| Compound | Space group | Theory | Remark | Result |
|---|---|---|---|---|
| AgCuIn$_2$Sn$_2$S$_8$ | Imm2 | r²SCAN shifted to the HSE06 gap | - | n$_∞$ 2.75; high-frequency dielectric constant 7.56; refractive index at 589 nm 3.00; optical anisotropy Δn in the long-wavelength limit 0.035; birefringence value (Δn) at λ = 589 nm 0.057; direct absorption edge (α = 1 μm⁻¹) 1.54 eV |
| Sc$_2$Fe$_3$Si | P6$_3$/mmc | r²SCAN | metallic, and in good metals electrons carry most of the heat | PBEsol Wiedemann-Franz electronic thermal conductivity κ$_{el}$ at 300 K 11 W m-1 K-1; Pugh's ductility index (B/G) 1.41; P-wave velocity V$_P$ 6.71 km s⁻¹; transverse sound velocity 4.05 km s⁻¹; Debye sound velocity v$_D$ 4.48 km s⁻¹; Debye temp. 547 K; glass limit of κ$_{lat}$ 1.4 W m-1 K-1 |
| MgTi$_4$S$_8$ | C2/m | r²SCAN | - | σ$_{abs}$/V for a small spherical nanoparticle in water at λ = 400–700 nm 15 μm²/μm³; σ$_{abs}$/V for a small spherical nanoparticle in water at λ = 700–1350 nm 5.1 μm²/μm³ |
| ScNbNi$_6$ | Pmm2 | r²SCAN | - | shear modulus G 75.5 GPa; tensile modulus 200 GPa; Poisson ratio (ν) 0.32; D$_{calc}$ 8.29 g/cm³; bulk modulus B 189 GPa; A$_U$ 0.10 |
| Cs$_2$NpO$_2$(SO$_4$)$_2$ | P2$_1$/c | r²SCAN+U | - | distance to the convex hull 0.0 meV atom⁻¹; D$_{calc}$ 4.42 g/cm³ |
| LiSr2TcH6 | P-3m1 | r²SCAN shifted to the HSE06 gap | - | ordinary-ray index of refraction at a wavelength of 589 nm 2.32; refractive index for 589 nm light polarised parallel to the c-axis 2.23 |
| C18H36I20N4 | P-1 | r²SCAN+rVV10 | - | enthalpy of formation -0.12 eV atom⁻¹ |
| Gd4ZrO4Se4 | C2/m | r²SCAN | - | electron effective mass m* 0.56 m₀ |
| Ca2PdPt3Zn4 | P-4m2 | r²SCAN | - | Fermi-level density of states 0.32 per eV per atom |
| melilite-type Na$_2$ZnV$_2$O$_7$ | - | r²SCAN | - | first-neighbor distance r(V–O) 1.64 Å; first-neighbor distance r(Zn–O) 1.93 Å; first-neighbor distance r(Na–O) 2.45 Å |
| Cs$_2$OsCl$_5$F | I4mm | r²SCAN+rVV10 shifted to the HSE06 gap | - | ordinary-ray index of refraction at a wavelength of 589 nm 1.86; refractive index for 589 nm light polarised parallel to the c-axis 1.84 |
| Ra2YbNbO6 | Fm-3m | r²SCAN | - | distance to the convex hull 0.0 meV atom⁻¹; cohesive energy per atom 6.08 eV atom⁻¹; D$_{calc}$ 8.85 g/cm³; formation energy with SOC -3.244 eV atom⁻¹ |